Task: estimate the ωB97X-D3(BJ) result for the TS of the ligand exchange TaI₅(g) + Si₂H₆(g) → TaHI₄(g) + SiH₃SiH₂I(g) (singlet PES).
Answer: length of the Ta-I bond being cleaved 2.89 Å, Mayer bond order of the breaking Ta–I bond 0.61, length of the Si-H bond being cleaved 1.80 Å, Mayer bond order of the breaking Si–H bond 0.29, d(Ta–H) of the forming bond 1.79 Å and MBO(Ta···H) for the bond being formed 0.58

Q: What does ωB97X-D3(BJ) give for gaseous TaI2⁺ (triplet, cation of: tantalum diiodide)?
A: The center–ligand internuclear distance R(Ta–I) is 2.515 Å and the I–Ta–I interatomic angle is 120 degrees.

Task: estimate the ωB97X-D3(BJ) result for the gas-phase reaction TaI₅ + N₂H₄ → Ta(NH₂NH)I₄ + HI.
Answer: R_Ta–I (reacting bond in reactant 1) 2.61 Å, Mayer bond order of the reacting Ta-I bond in the first reactant 1.26, first reactant's Hirshfeld charge on tantalum 0.34 e, length of the reacting H–N bond in the second reactant 1.02 Å and Mayer bond index for the H-N bond that reacts in the second reactant 0.99

Task: estimate the ωB97X-D3(BJ) result for TaI₅ + SiCl₂ → Ta(SiCl₂I)I₄ (insertion, gas phase).
Answer: R_Ta–I (reacting bond in reactant 1) 2.61 Å, Mayer bond order of the reacting Ta-I bond in the first reactant 1.26 and first reactant's Hirshfeld charge on tantalum 0.34 e

Q: What does ωB97X-D3(BJ) give for the gas-phase TaI₅···Al(C₂H₅)₃ adduct formed prior to ligand exchange to Ta(C₂H₅)I₄ and Al(C₂H₅)₂I (S = 0)?
A: The r(Ta–I) of the scissile bond is 2.76 Å, the Ta-I Mayer bond order (bond broken by the reaction) is 0.95, the r(Al–C) of the scissile bond is 2.00 Å, the Al-C Mayer bond order (bond broken by the reaction) is 0.86, the Ta–C distance (bond formed in the reaction) is 2.77 Å and the Ta-C Mayer bond order (bond formed by the reaction) is 0.31.